Within r²SCAN, HfScAs2 [I41/amd, #141] is found to have a states at the Fermi level per eV per atom of its element (Sc 3d) of 0.45, a states at the Fermi level per eV per atom of its element (Hf 5d) of 0.78, a states at the Fermi level per eV per atom of its element (As 4s) of 0.005 and a states at the Fermi level per eV per atom of its element (As 4p) of 0.10.